According to PBEsol ΔSCF on HSE06 geometries, an N atom (bonded to 1 Al at 1.90 Å and 3 Ga at 1.95 to 2.00 Å; 3.1 Å from the defect's centre; 1.6 Å into the Al0.25Ga0.75N from the interface at the N face (000-1) of GaN) at an N vacancy (charge 0; spin moment 1 μB; 1.6 Å into the Al0.25Ga0.75N from the interface at the N face (000-1) of GaN) in a stack of coherently strained Al0.25Ga0.75N on GaN(0001) (remark: atoms' shifts narrowly missed their lab check; one small model of the interface; the alloy is an ordered stand-in; includes this model's interface dipole) has an initial-state part of the N 1s shift (relative to the mean line inside the GaN without the defect) of -0.12 eV and a final-state (screening) part of the N 1s shift (relative to the mean line inside the GaN without the defect) of -0.02 eV.